Task: estimate the rev-vdW-DF2 result for B substituting for one Si atom in the top layer of the Ni/Si-terminated NiSi(111) surface (cell edges b₀ < a₀ < c₀).
Answer: height h of B above the top atoms of the bare surface -0.68 Å, off-center displacement of B 0.72 Å, distance from the boron atom to its nearest nickel neighbor 2.00 Å, distance from the boron atom to its nearest silicon neighbor 2.20 Å, Bader charge on B -0.18 e and largest atomic displacement in the host lattice 0.17 Å